Simulation summary

compound; symmetry; case; theory; remark; result
Al adatom (single) on Al(111), top layer Al_3Zr in composition; -; -; DFT-PBEsol; "the same calculation in r2SCAN+rVV10 missed its lab check on metal adatoms; the added element's arrangement is assumed"; adsorption energy relative to the free atom (negative = bound) -2.859 eV
hydroxylated α-Al₂O₃(0001) (15.3 bridging OH/nm²); -; "W atom (in Cl3HOW; bonded to O and 3 Cl, and to 3 O of the surface) of the adsorbed product of the step O-WCl4* + H2O → O-WCl3(OH)* + HCl (earlier: WCl5 binds at O-H and loses Cl as HCl), at a coverage of 0.73/nm²"; r2SCAN ΔSCF on r2SCAN+rVV10 geometries; "its lab check passed, but had no case like this; its calibration, in a metal, may not carry over; the product may have lower forms; about the mean of a spin-split line; less sure for a transition metal in a compound"; E_B(W 4f7/2) (adsorbate-free surface E_vac = 0, calibrated to one experimental line) 38.81 eV
IrAl; Pm-3m; Nb migration by the vacancy mechanism, on Ir's site, paired with a vacancy of Ir; DFT-r2SCAN; "this method missed its lab check; the ideal crystal is unstable in this method; an upper bound"; activation energy for diffusion with a frozen-in vacancy concentration 5.04 eV
the aqueous conversion of [Cu(C2H3O2)3(H2O)2]⁻ (square pyramidal, doublet, ligand bound by 3 carboxyl O) to [Cu(C2H3O2)3(H2O)]⁻ (square pyramidal, doublet, ligand bound by 4 carboxyl O); -; "balanced by liquid water; ligand, in any protonation state: acetate"; ωB97M-V/SMD//B3LYP-D4 with no outer waters; not checked against measurements; standard Gibbs energy change (ΔG°, 25 °C) -3.2 kJ/mol
Ta atom dissolved interstitially in amorphous Ru₈₀P₂₀; -; geometry-optimized from the largest cavities, site average; RPBE on r2SCAN geometries; "not checked against measurements; a learned potential made the glass"; solution energy relative to bulk Ta -0.28 eV
amorphous 2:1:2 indium-gallium-zinc oxide; -; "O atom (bonded to 2 In and 2 Zn; 3.12 Å from the defect) at interstitial H (charge -1; as a hydroxyl; nearest metals Zn at 2.4 Å, Zn at 2.5 Å, In at 2.7 Å, In at 2.9 Å and In at 3.0 Å)"; LAK on r2SCAN geometries; "such values missed their lab check; a learned potential made the glass; it may ionize in a larger cell; metals trap two of the electrons, and in HSE06 such forms are almost never as stable as charge +1; includes a lasting rearrangement of the glass"; ¹⁷O C_Q -1.56 MHz
C_i near the a-HfO₂/a-InGaZn₄O₇ interface; -; 1.1 Å into the amorphous InGaZn4O7 from interface 2, bonded to 3 O at charge +4, bonded to 1 In + 2 O at charge 0, Fermi level at the VBM of amorphous InGaZn4O7, against graphite; DFT-r2SCAN; "one site in one model; its depth differs with its charge; not checked against measurements"; "E^f (q = +3) -2.53 eV; E^f (q = +2) -1.31 eV"
non-polar orthorhombic (Pbcn) Hf0.5Zr0.5O2; -; clamped to the polar phase's (011) plane at +3% biaxial strain, in its own lowest orientation, one quasi-random Hf16Zr16O64 cell; r2SCAN+rVV10; not checked against measurements; ΔE vs. polar Pca21 film 68.9 meV per formula unit
amorphous GaZnO_x (Ga/Zn = 5/1); -; "Ga atom (bonded to 5 O; 3.44 Å from the defect) at an O vacancy (charge 0; the missing O was bonded to 3 Ga; nearest metals Ga at 1.5 Å, Ga at 1.5 Å, Ga at 2.0 Å, Ga at 3.2 Å and Zn at 3.3 Å)"; LAK on r2SCAN geometries; "such values missed their lab check; a learned potential made the glass"; C_Q(⁷¹Ga) 26.1 MHz
AlN; -; complex of a zinc substitutional on aluminum and hydrogen in an interstitial position, charge -1, spin 1/2, about Cs symmetry, nucleus: Al with 4 N at 1.88 to 1.91 Å and 1 H at 1.96 Å, 1.96 Å from the atom with the most spin, mean of 2 alike; DFT-HSE06; "this charge is never the stable one; the isotropic part lacks core polarization"; "a_iso(²⁷Al) -15.5 MHz; ²⁷Al anisotropic hyperfine constant b (A∥ = a + 2b) 1.54 MHz"
reaction Si₃H₈* → SiH₃SiHSiH₃* + H* on Si-terminated Mo₃Si(110) precovered with 3.0 CO per nm²; -; 1.35 nm² of surface per periodic cell; rev-vdW-DF2; "not checked against measurements; it may split as it lands; an adsorbate has partly split"; energy change of the surface reaction, each species adsorbed on its own -0.21 eV
Si; -; complex of a substitutional gallium impurity and a substitutional platinum impurity, charge 0, spin 1/2, about Cs symmetry, nucleus: Pt with 3 Si at 2.33 to 2.35 Å and 1 Ga at 2.50 Å, part of the defect and with the most spin; DFT-HSE06; "transition-metal guests' couplings missed their lab check; much of the isotropic part may be the PAW potential's error; the orbital term is left out, and may be large"; "¹⁹⁵Pt principal hyperfine coupling constant (smallest in magnitude) 211 MHz; principal component of A(¹⁹⁵Pt) with the middle absolute value -605 MHz; largest-magnitude principal value of the ¹⁹⁵Pt hyperfine tensor -641 MHz; ¹⁹⁵Pt isotropic hyperfine coupling, core-polarization part -107 MHz"